First-principles data

Calculations on the potassium molybdenum selenide K2Mo9Se9 [P6_3/m] with r2SCAN yield a theoretical density of 5.57 g cm⁻³, a decomposition energy (negative if stable) of -1 meV per atom and an E_coh per atom of 4.52 eV/atom.